Crystal & Space group & Case & Method & Remark & Result \\
\hline
amorphous In-Ga-Zn oxide (In:Ga:Zn = 5:1:6) & - & O atom (neighbours Zn at 2.06 Å (which has 4 O), In at 2.09 Å (4 O), In at 2.12 Å (5 O); 2.04 Å from the defect) at an O vacancy (charge +2; the missing O was bonded to 4 In; nearest metals In at 1.8 Å, In at 2.2 Å, In at 2.2 Å, In at 2.8 Å and In at 3.6 Å) & HSE06 on r2SCAN geometries & such values missed their lab check; a learned potential made the glass; includes a lasting rearrangement of the glass & quadrupole coupling C_Q of ¹⁷O 5.58 MHz; field-gradient asymmetry η 0.37 \\
gaseous VOF3 & - & name: trifluorooxovanadium & ωB97M-V//ωB97X-D3(BJ) & not checked against measurements & vertical ionization energy 13.95 eV; adiabatic ionization energy 13.01 eV; adiabatic electron affinity 2.95 eV \\
gaseous Al(NCO)2 & - & name: bis(isocyanato)aluminium & binary-encounter-Bethe (BEB) theory on Hartree-Fock orbitals with an ωB97M-V threshold & not checked against measurements & electron-impact ionization rate coefficient (Maxwellian electrons, kT = 2 eV) 2.7e-16 m³/s; electron-impact ionization rate coefficient (Maxwellian electrons, kT = 3 eV) 1.9e-15 m³/s; electron-impact ionization rate coefficient (Maxwellian electrons, kT = 5 eV) 1.2e-14 m³/s; electron-impact ionization rate coefficient (Maxwellian electrons, kT = 10 eV) 6.4e-14 m³/s \\
low quartz (SiO2) & - & Ge_{Si} center, with the pure elements as reservoirs & rev-vdW-DF2 with HSE06 band edges & not checked against measurements & formation energy with Fermi level in mid gap 3.79 eV; most stable charge with Fermi level in mid gap 0.00 e \\
aqueous acid attack by H3O⁺ on cluster-modeled SiO2 (Si(OH)2F-OSiH3) with hydrolytic Si-O bond rupture & - & no further explicit waters, etchant at 1 mol/L, associative path & DLPNO-CCSD(T)/CBS//B3LYP-D4 plus ωB97M-V/SMD solvation & this method missed its lab check; the change with temperature is unreliable; with so few waters the separated reactants lie too high, so the etchant seems too reactive & log10 of the Eyring rate per bond in s⁻¹ (80 °C, 1 mol/L of etchant) -1.1; log10 of the Eyring rate per bond in s⁻¹ (160 °C, 1 mol/L of etchant) 0.4 \\
amorphous oxide of In and Ga in the atomic ratio 2:1 & - & O atom (bonded to 2 In and 1 Ga at 1.88 to 2.14 Å), defect-free, quenched sample 1 & r2SCAN with semicore states & such values missed their lab check; a learned potential made the glass & quadrupole coupling C_Q of ¹⁷O 5.52 MHz \\
InGaZnO4 in the amorphous phase & - & Zn atom (bonded to 4 O at 1.93 to 2.07 Å), defect-free, quenched sample 4 & LAK on r2SCAN geometries & such values missed their lab check; a learned potential made the glass & quadrupole coupling C_Q of ⁶⁷Zn 17.4 MHz \\
OH-terminated amorphous Ta2O5 (4.7 OH nm⁻²) & - & HfCl4 adsorbed on a full inhibitor layer of ethanol (bound by EtOH + OH* → C2H5O* + H2O; 4.7 per nm²), less one molecule per cell,, 1.27 nm² cell & r2SCAN+rVV10 & one patch of a glass that a learned potential made; the slab has a lower form & shortest distance from the molecule's Hf to an inhibitor's O 2.31 Å; shortest distance from the molecule's Hf to the surface's O 2.47 Å; height of the precursor's Hf above the undisturbed layer's top heavy atom -0.3 Å; net Bader charge of the adsorbed molecule -0.08 e \\
γ-InSe & R3m & interstitial Mg & DD-RSH-CAM & a lower state may be missing; a further charge may be stable; this method missed its lab check & highest stable charge 2 e; lowest stable charge 0.00 e \\
initially bare TiN(100), after replacing 8.4 N per nm² by O & - & reaction N(surface) + 1/2 O2(g) → O(surface) + 1/2 N2(g), 0.71 nm² cell & r2SCAN+rVV10 & not checked against measurements & mean reaction energy (from zero up to this coverage) -1.77 eV \\
ferroelectric o-phase (Pca21) Hf0.5Zr0.5O2 (001) layer between two grounded Mo (110) contacts & - & 8 cation planes thick, ordered alloy, bcc Mo strained to fit the film, abrupt single-domain model, polarization counted from cubic fluorite, with 1 O added for each outermost cation at its top interface & TASK on r2SCAN+rVV10 geometries & not checked against measurements & difference between the polarities in the two interfaces' mean electron barrier (polarized up minus down) -0.15 eV \\
cyclic CH(CH2CH3)CH2CH2CH2CH2 adsorbed on Si-terminated NiSi2(111) & - & - & optB88-vdW//rev-vdW-DF2 & the same calculation in rev-vdW-DF2 missed its lab check on binding energies & harmonic free energy of adsorption at 10 Pa (200 °C) 0.58 eV; harmonic free energy of adsorption at 10 Pa (300 °C) 0.83 eV; harmonic free energy of adsorption at 10 Pa (400 °C) 1.08 eV \\